- reaction of adsorbed MoCl5 with adsorbed H to give adsorbed MoCl4 and adsorbed HCl on Mo(321) pre-covered with 10.8 H atoms per nm², surface cell area 1.11 nm²: harmonic transition-state theory on r²SCAN+rVV10//rev-vdW-DF2 (remark: the same calculation in rev-vdW-DF2 missed its lab check on clean surfaces' barriers; the layer rearranges into a higher form than its reference, and a lower one may exist; it may split as it lands; only an estimate, as no saddle converged; may be too fast, as any rise to the separated fragments isn't counted) log10(kf/s⁻¹) at 200 °C, per site at unit coverages -4.8, log10(kf/s⁻¹) at 300 °C, per site at unit coverages -1.2, log10(kf/s⁻¹) at 400 °C, per site at unit coverages 1.3
- hydrogen abstraction from H2O2* by hfac* yielding OOH* and Hhfac* on the (111) face of iridium, Hhfac: hexafluoroacetylacetone (enol), hfac: hexafluoroacetylacetonate: harmonic transition-state theory on optB88-vdW//rev-vdW-DF2 (remark: the same calculation in rev-vdW-DF2 missed its lab check on barriers; a lower minimum lies just before the saddle) log10(kf/s⁻¹) at 200 °C, per site at unit coverages 13.0, log10(kf/s⁻¹) at 300 °C, per site at unit coverages 13.1, log10(kf/s⁻¹) at 400 °C, per site at unit coverages 13.1